With DFT-r2SCAN, we obtain for Zn<sub>3</sub>BeO<sub>4</sub> (space group I-42m) an electron mass (in the ab plane) of 0.29 m_e and an electron mass (along c) of 0.30 m_e.

Calculations on LaB<sub>2</sub>O<sub>4</sub>Br (space group P-1) with DFT-r2SCAN yield an electron mass (at 3° from c) of 39 m_e.

With r2SCAN+U, we obtain for LaYTi<sub>2</sub>O<sub>6</sub> (space group Pmc2<sub>1</sub>) an electron mass (along c) of 1.7 m_e and an electron mass (along b) of 1.9 m_e.

Calculations on CaMgVO<sub>4</sub>F (space group C2/c) with DFT-r2SCAN yield an electron mass (at 7° from the normal to the bc plane) of 4.3 m_e, an electron mass (at 7° from c) of 7.0 m_e and an electron mass (along b) of 7.4 m_e.